Computed values

Calculations on Na migration by the vacancy mechanism in ZrB2 (P6/mmm) (on Zr's site, paired with a vacancy of Zr) with RPBE on r2SCAN geometries (remark: not checked against measurements; a lower, disordered structure isn't counted; activation energies built on it missed their lab check) yield a migration barrier (within the (001) plane) of 4.79 eV, a upper bound on the migration barrier (in all three dimensions) of 7.93 eV and a top of the highest hop in which the guest moves (above the lowest guest-vacancy pair) of 1.90 eV. With hybrid DFT (HSE06), we obtain for N on O's site next to Na on Mg's site in MgO (Fm-3m) (in its lowest form at each charge) (remark: the supercell may bias an open shell's anisotropy; not checked against measurements) a slope of the formation energy with tensile biaxial strain in the (001) plane (charge -1, Fermi level at the valence band top, minimum over orientations) of -127 meV/%, a slope of the formation energy with tensile biaxial strain in the (001) plane (charge -1, Fermi level at the valence band top, maximum over orientations) of -119 meV/%, a slope of the formation energy with tensile strain under uniaxial stress along [110] (charge -1, Fermi level at the valence band top, minimum over orientations) of -60 meV/% and a slope of the formation energy with tensile strain under uniaxial stress along [110] (charge -1, Fermi level at the valence band top, maximum over orientations) of -57 meV/%. With DFT (r2SCAN), we obtain for the 12 O atoms (those within 4 Å of the defect) at interstitial H (charge -1; as H on metal; nearest metals In at 1.7 Å, Zn at 2.2 Å, Ga at 3.0 Å, In at 3.1 Å and In at 3.5 Å) in amorphous In-Ga-Zn oxide (In:Ga:Zn = 10:1:1) (remark: not checked against measurements; a learned potential made the glass; usually not the lowest form at this charge; includes a lasting rearrangement of the glass; without the cell's charged background, about 0.2 eV higher per unit of positive charge) a mean initial-state O 1s binding-energy shift (relative to the same atoms without the defect) of 0.00 eV. With hybrid DFT (HSE06), we obtain for interstitial H next to interstitial O in InGaZnO4 (P2/m) (with its cations ordered, net spin 1 μB at charge 0 and 0 μB at charge -1) (remark: one charge is never the lowest (negative U); the carrier moves to other atoms on the way, and a lower barrier may exist; such barriers missed their lab check, and real ones can be far lower) a classical capture barrier from the configuration-coordinate curves (hole capture at charge -1) of 0.13 eV and a Marcus capture barrier (hole capture at charge -1) of 0.00 eV.